DFT results

cubic boron phosphide (BP) [#216], 30° Shockley partials, Burgers vector 1/6⟨112⟩, line along ⟨110⟩, glide plane (111), core structure: glide set, with its core atoms paired along the line, dipole array with cores 15 Å apart by r2SCAN (remark: not checked against measurements) -> minimum bond angle at the P core 92 degrees, largest bond angle in the P core 123 degrees, minimum relative change in atomic Voronoi volume at the P core, relative to bulk -5.1 %, upper limit of the per-atom Voronoi volume change with respect to the perfect crystal, P core 10.0 %
cubic gallium(III) phosphide (GaP) [#216], undissociated screw dislocation, Burgers vector 1/2⟨110⟩, line along ⟨110⟩, core structure: shuffle set, in the middle of a six-membered ring, dipole array with cores 19 Å apart by r2SCAN (remark: not checked against measurements) -> θ_min (dislocation core) 90 degrees, largest bond angle in the core 131 degrees, lowest Voronoi volume change per atom with respect to the bulk, dislocation core -2.4 %, maximum Voronoi volumetric strain of an atom in the core, relative to bulk 1.5 %
cubic silicon carbide (SiC) [#216], undissociated screw dislocation, Burgers vector 1/2⟨110⟩, line along ⟨110⟩, core structure: shuffle set, in the middle of a six-membered ring, dipole array with cores 15 Å apart by r2SCAN (remark: not checked against measurements) -> θ_min (dislocation core) 93 degrees, largest bond angle in the core 129 degrees, lowest Voronoi volume change per atom with respect to the bulk, dislocation core -2.3 %, maximum Voronoi volumetric strain of an atom in the core, relative to bulk 2.9 %